{"formula": "Nb3B4", "sg": "Immm", "xc": "PBEsol", "incompressibility [GPa]": 289}